When a surface Zn atom (bonded to 4 O; 1.2 Å below the adsorbate-free surface's top heavy atom; one of 2 alike) beside the adsorbed product of the step O-H* + O-InMe2* → (O)2InMe* + CH4 (earlier: InMe3 binds at O-H and loses Me as CH4) on hydroxylated wurtzite ZnO(0001), with 5.6 bridging OH per nm² (coverage 0.92 per nm²) is calculated with r2SCAN ΔSCF on r2SCAN+rVV10 geometries (remark: its lab check passed, but had no case like this; the slab has an unscreened polarization field; the slab's own field lowers the top's lines by roughly 0.2 eV against the substrate's; its calibration, in a metal, may not carry over; the product may have lower forms), the Zn 2p3/2 binding energy (referenced to the vacuum level of the adsorbate-free surface, calibrated to one measured line) is 1024.52 eV.